Compound	Symmetry	System	Functional	Remark	Result
one H2S molecule on free-standing graphene with a six-atom hole (one ring) whose 6 rim atoms are replaced by N	-	-	RPBE-D3(0) on r²SCAN+rVV10 geometries	r2SCAN+rVV10 missed its lab check on the few such cases measured; assumes that the spin changes freely; the molecule can also react with the sheet; partly strain, at r2SCAN+rVV10's lattice constant	barrier to pass through the sheet from its deepest physisorption well 1.37 eV
amorphous gallium-zinc oxide (1:1 Ga:Zn)	-	O atom (bonded to 3 Ga; 2.84 Å from the defect) at interstitial H (charge -1; as H on metal; nearest metals Ga at 1.6 Å, Zn at 2.4 Å, Ga at 3.0 Å, Ga at 3.2 Å and Zn at 3.3 Å)	HSE06 on r²SCAN geometries	such values missed their lab check; a learned potential made the glass; usually not the lowest form at this charge	NQCC C_Q for ¹⁷O -2.12 MHz
vitreous Hf$_{2}$Si$_{2}$O$_{5}$N$_{2}$	-	reaction Hf-N + NH3 → Hf-NH2 + H-N of one molecule with one Hf-N bond, cleavage of one 2.06 Å bond chosen for a low-lying transition state, between an attacked Hf bonded to 3 O and 2 N and a leaving N bonded to 4 Hf at 94°, 103° and 136° to the cleaved bond	r²SCAN+rVV10	not checked against measurements; a learned potential made the glass; the search is unsure in glasses with a metal	energy of the pre-reaction complex relative to the gas-phase molecule and the bare glass -1.48 eV
beta-Ga$_{2}$O$_{3}$	C2/m	titanium dopant on a gallium site, octahedral Ga site, +1 charge state, free-carrier scattering neglected, directionally averaged	HSE06 (partly with r²SCAN force constants) + T-matrix and Boltzmann transport	the same calculation in r2SCAN missed its lab check on dopants that give free carriers; the defect's scattering is probably a little low; the change in the bonds probably reaches beyond the atoms calculated	κ$_{L}$ at 300 K with 1 × 10¹⁷ defects/cm³ 16.2 W/(m·K); k$_{L}$ (300 K, defect conc. 1e18 cm⁻³) 16.2 W/(m·K); lattice thermal conductivity at 300 K for a defect concentration of 1 × 10¹⁹ cm⁻³ 16.2 W/(m·K); lattice thermal conductivity at 300 K for a defect concentration of 1 × 10²⁰ cm⁻³ 15.6 W/(m·K); lattice thermal conductivity at 300 K for a defect concentration of 1 × 10²¹ cm⁻³ 12.4 W/(m·K)
homogeneous gas-phase silylation step ReF$_{6}$ + SiH$_{4}$ → Re(SiH$_{3}$)F$_{5}$ + HF	-	-	PBE0-D3(BJ)//ωB97X-D3(BJ)	not checked against measurements; strong spin-orbit coupling is left out	enthalpy change from reactants to products at 298 K 48.4 kJ/mol
SiC	P6$_{3}$mc	O_C at the (4,1) SF on (0001), 4H polytype, Zhdanov notation read towards the Si face, charge state 0	PBEsol on rescaled r²SCAN geometries (VASP)	not checked against measurements; a lower structure may be missing	E$_{seg}$ (site nearest the SF plane vs. bulk k site, negative = bound) -0.490 eV
InGaZnO$_{4}$ (amorphous, quench rate = 3 K/ps)	-	In atom (bonded to 5 O; 3.61 Å from the defect) at an O vacancy holding one H (charge -1; as H on metal; the missing O was bonded to 1 In, 1 Ga and 1 Zn; nearest metals In at 1.7 Å, Ga at 1.8 Å, Zn at 2.1 Å, Zn at 2.8 Å and Ga at 3.1 Å)	LAK on r²SCAN geometries	such values missed their lab check, which had only other elements; a learned potential made the glass; metals trap two of the electrons, and in HSE06 such forms are almost never as stable as charge +1	QCC C_Q for In-115 411 MHz
gas-phase reaction Ru(cyclo[CHCHCHCHN])(EtCp) + Si(NH2)4 → Ru(EtCp)(NH2) + Si(NH2)3(cyclo[NCHCHCHCH])	-	second reactant: a molecular model of an amino group; surface modeled: silicon nitride	r²SCAN-D4//ωB97X-D3(BJ)	not checked against measurements	enthalpy change from reactants to products at 298 K 181.5 kJ/mol
gas-phase reaction [Mg(NHtBu)2]2 → 2 Mg(NHtBu)2	-	-	a collision-limit estimate on r²SCAN-D4//PBE0-D3(BJ)	not checked against measurements	upper-bound log10 k(p→∞) at 200 °C, with k in s⁻¹ -7.1; upper-bound log10 k(p→∞) at 300 °C, with k in s⁻¹ -2.1; upper-bound log10 k(p→∞) at 400 °C, with k in s⁻¹ 1.4
zinc-blende SiGe	F-43m	interstitial B, an ordered alloy, charge 0, spin 1/2, about Cs symmetry, nucleus: Ge with 1 B at 1.98 Å and 2 Si at 2.32 Å, with the most spin	PBEsol on HSE06 geometries	this charge is never the stable one; the isotropic part lacks core polarization	isotropic ⁷³Ge hyperfine constant -44.9 MHz; ⁷³Ge axial hyperfine parameter b (defined by A∥ = a + 2b) -16.5 MHz
hexagonal La$_{2}$O$_{3}$	P-3m1	yttrium dopant on a lanthanum site, net spin moment: 0 μB for charge 0, 1 μB for charge -1	DD-r²SCAN	-	ΔQ in the one-dimensional configuration coordinate diagram (0/-1) 3.18 amu^½ Å; ΔR$_{max}$ between charge states 0 and -1 0.16 angstrom
perovskite-type CaTiO$_{3}$ in which magnesium replaces 1 of the titanium atoms and lanthanum replaces 2 of the calcium atoms in 8 formula units	-	most stable configuration found, fully relaxed cell, P1 symmetry	HSE06 on r²SCAN+rVV10 geometries	not checked against measurements	theoretical VBM–CBM gap 3.86 eV